First-principles data

Al1 N2 Sc1 (P-4m2), -1% biaxial strain in the (001) plane; PBEsol; perpendicular strain ε_⊥ along the (001) normal 1.228 %
cubic GaAs, at 6 GPa; PBEsol; unit cell dimension a 5.525 Å; D_calc 5.697 g/cm3; average nearest-neighbour interatomic distance 2.392 Å; shortest As–neighbor distance in the first coordination shell 2.392 Å; maximum distance from As to its first-shell neighbors 2.392 Å; relative volume change -7.028 %; vs observed: GaAs (F-43m): a = 5.65 Å (unstrained); GaAs (F-43m) at ambient pressure: density = 5.32 g/cm³ (semi-insulating)
N1 W2 (I4_1/amd), on the lattice of Ti2N; revPBE; electronic density of states near the Fermi level (within about 0.2 eV) 0.718 states/eV per atom
cubic BAs (F-43m), +3% biaxial strain in the (001) plane, other dimensions held; PBE+D4; hole effective mass (harmonic mean over directions) 0.218 m_e; strain energy 24.66 meV atom⁻¹; average of the two in-plane principal stresses (tension taken as positive) 9.166 GPa
half-Heusler LiZnP, -1.5% uniaxial strain along [001], other dimensions held; PBE0; theoretical E_g^dir 3.168 eV
Ti3W3Al2 (R32); PBEsol; lowest zone-center optical phonon frequency (negative if imaginary) 70.53 cm-1
C1 Nb2 Si1 (P-6m2); PBEsol; electrical resistivity at 300 K 48 μΩ cm
cubic ZnTe, -1.5% biaxial strain in the (110) plane; PBEsol (remark: doubtful); perpendicular strain ε_⊥ along the (110) normal 1.362 %